Task: estimate the r2SCAN result for Sr$_{4}$ScIn$_{5}$ [P4/mmm].
Answer: average Sr Bader charge 1.27 e, average Sc Bader charge 1.37 e and average In Bader charge -1.29 e

Task: estimate the r2SCAN result for Ni5GaB [P4/mmm].
Answer: B 2p orbital occupancy per atom 2.9 and centroid of the occupied B 2p PDOS (E$_{F}$ = 0) -4.25 eV